{"compound": "CdTeF6", "space_group": "#148", "method": "r²SCAN+SOC", "valence spin splitting [meV]": 0.00, "valence spin splitting coefficient α [eV Å]": 0.00, "conduction spin splitting [meV]": 0.00, "conduction spin splitting coefficient α [eV Å]": 0.00}
{"compound": "lanthanum scandium aluminum oxide La3ScAl2O9", "space_group": "#164", "method": "r²SCAN+SOC", "valence spin splitting [meV]": 0.00, "valence spin splitting coefficient α [eV Å]": 0.00, "conduction spin splitting [meV]": 0.00, "conduction spin splitting coefficient α [eV Å]": 0.00}
{"compound": "filled skutterudite CeFe4P12", "space_group": "#204", "method": "r²SCAN+SOC", "valence spin splitting [meV]": 0.00, "valence spin splitting coefficient α [eV Å]": 0.00, "conduction spin splitting [meV]": 0.00, "conduction spin splitting coefficient α [eV Å]": 0.00}
{"compound": "C17H14Cl2O4", "space_group": "P-1", "method": "r²SCAN+SOC", "valence spin splitting [meV]": 0.00, "valence spin splitting coefficient α [eV Å]": 0.00, "conduction spin splitting [meV]": 0.00, "conduction spin splitting coefficient α [eV Å]": 0.00}
{"compound": "Sr(N3)Cl", "space_group": "#11", "method": "r²SCAN+SOC", "valence spin splitting [meV]": 0.00, "valence spin splitting coefficient α [eV Å]": 0.00, "conduction spin splitting [meV]": 0.00, "conduction spin splitting coefficient α [eV Å]": 0.00}
{"compound": "Mg2SiO4", "space_group": "#227", "method": "r²SCAN+SOC", "valence spin splitting [meV]": 0.00, "valence spin splitting coefficient α [eV Å]": 0.00, "conduction spin splitting [meV]": 0.00, "conduction spin splitting coefficient α [eV Å]": 0.00}
{"compound": "C10H5BrF6O3S", "space_group": "#2", "method": "r²SCAN+SOC", "valence spin splitting [meV]": 0.00, "valence spin splitting coefficient α [eV Å]": 0.00, "conduction spin splitting [meV]": 0.00, "conduction spin splitting coefficient α [eV Å]": 0.00}
{"compound": "K3Lu(BO3)2", "space_group": "#58", "method": "r²SCAN+SOC", "valence spin splitting [meV]": 0.00, "valence spin splitting coefficient α [eV Å]": 0.00, "conduction spin splitting [meV]": 0.00, "conduction spin splitting coefficient α [eV Å]": 0.00}
{"compound": "SrSO3", "space_group": "#62", "method": "r²SCAN+SOC", "valence spin splitting [meV]": 0.00, "valence spin splitting coefficient α [eV Å]": 0.00, "conduction spin splitting [meV]": 0.00, "conduction spin splitting coefficient α [eV Å]": 0.00}
{"compound": "NaBC", "space_group": "#187", "method": "r²SCAN+SOC", "valence spin splitting [meV]": 0.00, "conduction spin splitting [meV]": 6}
{"compound": "C9H10N2O5", "space_group": "P-1", "method": "r²SCAN+SOC", "valence spin splitting [meV]": 0.00, "valence spin splitting coefficient α [eV Å]": 0.00, "conduction spin splitting [meV]": 0.00, "conduction spin splitting coefficient α [eV Å]": 0.00}
{"compound": "Cu2ZnSiSe2S2", "space_group": "#42", "method": "r²SCAN+SOC", "valence spin splitting [meV]": 2, "valence spin splitting coefficient α [eV Å]": 0.07, "conduction spin splitting [meV]": 2, "conduction spin splitting coefficient α [eV Å]": 0.22}
{"compound": "C6H8O6", "space_group": "#4", "method": "r²SCAN+SOC", "valence spin splitting [meV]": 0.00, "conduction spin splitting [meV]": 0.00}
{"compound": "cobalt scandium bromide CoSc7Br12", "space_group": "#148", "method": "r²SCAN+SOC", "valence spin splitting [meV]": 0.00, "valence spin splitting coefficient α [eV Å]": 0.00, "conduction spin splitting [meV]": 0.00, "conduction spin splitting coefficient α [eV Å]": 0.00}
{"compound": "C12H26S2", "space_group": "#2", "method": "r²SCAN+SOC", "valence spin splitting [meV]": 0.00, "valence spin splitting coefficient α [eV Å]": 0.00, "conduction spin splitting [meV]": 0.00, "conduction spin splitting coefficient α [eV Å]": 0.00}
{"compound": "C13H12N4O2", "space_group": "P21/m", "method": "r²SCAN+SOC", "valence spin splitting [meV]": 0.00, "valence spin splitting coefficient α [eV Å]": 0.00, "conduction spin splitting [meV]": 0.00, "conduction spin splitting coefficient α [eV Å]": 0.00}